Task: estimate the PBEsol result for a Zr substitutional on Ni in nickel aluminate (NiAl<sub>2</sub>O<sub>4</sub>) (space group I4<sub>1</sub>/amd) (sublattice concentration 1/4).
Answer: substitution energy E<sub>sub</sub> -4.81 eV

Task: estimate the PBEsol result for a Sb substitutional on Se in Cu<sub>3</sub>AsSe<sub>4</sub> (space group P-43m) (sublattice concentration 1/16).
Answer: substitution energy E<sub>sub</sub> 0.86 eV

Task: estimate the SevenNet-0 (machine-learned potential) result for a Ni substitutional on Pt (8-fold site) in Y<sub>2</sub>HfPt<sub>3</sub>Si<sub>4</sub> (space group P-4m2) (sublattice concentration 1/9).
Answer: substitution energy E<sub>sub</sub> 1.26 eV

Q: What does r2SCAN+D3(BJ) give for W substituting for Pd in TiPd2 (space group I4/mmm) (1 in 18) (remark: doubtful: it includes the strain energy of another functional's geometry)?
A: The substitution energy E<sub>sub</sub> is 2.50 eV.